Simulation summary

With r2SCAN+rVV10, we obtain for amorphous Si71P18Li11 oxide (remark: a learned potential made the glass) an electronic dielectric constant ε_el of 2.17 and an ε_static of 4.30. With r2SCAN+rVV10, we obtain for a-Se-Ge-As-Te (25 at.% Ge, 14 at.% As and 6 at.% Te, balance Se) (remark: a learned potential made the glass) a dens. of 4.43 g/cm³. Calculations on amorphous Fe-B-Co alloy (24 at.% B and 6 at.% Co, balance Fe) with r2SCAN (remark: a learned potential made the glass) yield a dens. of 7.34 g/cm³. With r2SCAN with HSE06's shift, we obtain for amorphous aluminum hafnium strontium oxide (Hf/(Al+Hf+Sr) = 0.26, Sr/(Al+Hf+Sr) = 0.14) (remark: a learned potential made the glass) a calculated optical band gap (Tauc) of 5.881 eV and an index of refraction at 633 nm of 1.791. Calculations on amorphous Sb23As17Se60 with r2SCAN+D3 (remark: a learned potential made the glass) yield an energy of formation of -0.111 eV per atom. Calculations on amorphous Si70B30 oxynitride with 9% N with r2SCAN with HSE06's shift (remark: a learned potential made the glass) yield a calculated optical band gap (Tauc) of 6.649 eV and an index of refraction at 633 nm of 1.515. Calculations on a-Se-Ge (34 at.% Ge, balance Se) with r2SCAN+rVV10 (remark: a learned potential made the glass; this method failed its lab check; its conductivities tend to be low) yield a vibrational thermal conductivity at 600 K in the Allen–Feldman model of 0.164 W/m·K. With r2SCAN with HSE06's shift, we obtain for a-Se-As-Ge (32 at.% As and 32 at.% Ge, balance Se) (remark: a learned potential made the glass; this method failed a lab check: Tauc gap, between like materials) a calculated optical band gap (Tauc) of 0.931 eV. With r2SCAN+rVV10, we obtain for amorphous zirconium yttrium lanthanum hafnium oxide (Y/(Zr+Y+La+Hf) = 0.28, La/(Zr+Y+La+Hf) = 0.18, Hf/(Zr+Y+La+Hf) = 0.07) (remark: a learned potential made the glass) a mass density ρ_m of 5.798 g/cm³, an elastic modulus of 119.674 GPa, a cation coordination number (mean) of 6.387, a mean nearest-neighbour bond distance of 2.241 angstrom and a formation energy E_f of -3.753 eV per atom. Calculations on amorphous As43Ge27Te30 with r2SCAN+rVV10 (remark: a learned potential made the glass; this method failed its lab check; its conductivities tend to be low) yield a vibrational thermal conductivity at 600 K in the Allen–Feldman model of 0.159 W/m·K. Calculations on amorphous hafnium magnesium oxide (Mg/(Hf+Mg) = 0.43) with r2SCAN+rVV10 (remark: a learned potential made the glass; this method failed its lab check; its conductivities tend to be low) yield a thermal conductivity at 300 K from Allen-Feldman theory of 0.872 W/m·K and a thermal diffusivity α at 300 K of 0.332 mm²/s. With r2SCAN+rVV10, we obtain for a-Te-Sb (37 at.% Sb, balance Te) (remark: a learned potential made the glass; this method failed its lab check; its conductivities tend to be low) a vibrational thermal conductivity at 100 K in the Allen–Feldman model of 0.159 W/m·K, a vibrational thermal conductivity at 150 K in the Allen–Feldman model of 0.166 W/m·K, a vibrational thermal conductivity at 200 K in the Allen–Feldman model of 0.169 W/m·K, a vibrational thermal conductivity at 250 K in the Allen–Feldman model of 0.170 W/m·K, a vibrational thermal conductivity at 400 K in the Allen–Feldman model of 0.171 W/m·K and a vibrational thermal conductivity at 500 K in the Allen–Feldman model of 0.172 W/m·K.